First-principles data

r2SCAN with HSE06 band edges predicts that a Pt₃Zn contact to ZnO(10-10) (remark: this method failed its lab check) has a Schottky barrier to the conduction band of 0.38 eV and a Schottky barrier to the valence band of 2.11 eV. r2SCAN with HSE06 band edges predicts that a ZrOs contact to Ge(110) (remark: this method failed its lab check) has a Schottky barrier to the conduction band of 0.31 eV and a Schottky barrier to the valence band of 0.34 eV.